DFT results

PBEsol ΔSCF on r2SCAN+rVV10 geometries run on clean (111) surface of copper, surface Cu atom (bonded to 9 Cu, and to Sn of the adsorbate; 0.1 Å below the adsorbate-free surface's top heavy atom) beside reacted SnI4 (split into I2Sn (on Cu) and 2 × I (on Cu)), coverage 1.14 × 10¹⁴ cm⁻² (remark: its lab check passed, but had no case like this; other products may be lower) finished: Fermi-referenced Cu 2p3/2 XPS binding energy calibrated to a single measured peak = 933.02 eV, binding energy offset of the copper 2p3/2 photoemission peak from the substrate's own peak = 0.21 eV
HSE06 ΔSCF on r2SCAN+rVV10 geometries run on Cu2O(111) (clean surface), surface Cu atom (bonded to O, and to Cl of the adsorbate; 0.6 Å below the adsorbate-free surface's top heavy atom) beside reacted HCl (split into Cl (on Cu) and H (on O)), coverage 0.81 × 10¹⁴ cm⁻² (remark: its lab check passed, but had no case like this; another termination may be more stable; the surface is metastable, as it has a lower form; includes a rearrangement of the slab; its calibration, in a metal, may not carry over; other products may be lower; less sure for a transition metal in a compound) finished: Cu 2p3/2 core-level binding energy (CLBE, from the surface's pre-adsorption vacuum level, aligned to one measured peak) = 937.66 eV